Simulation summary

When Pd3Pt2Sb2 (space group No. 12) is calculated with r2SCAN meta-GGA, the reflectance at 450 nm is 52 %, the reflectance at 550 nm is 55 %, the reflectance at 633 nm is 56 % and the reflectance at 650 nm is 57 %.